Computed values

Calculations on butanal adsorbed on Ru(0001), with a full layer of H in fcc hollows (molecularly adsorbed at 0.99 per nm²) with r²SCAN+rVV10 (remark: at best metastable, as a reacted form is lower in r2SCAN+rVV10) yield a shortest nonbonded distance from adsorbate H to surface Ru of 3.00 Å.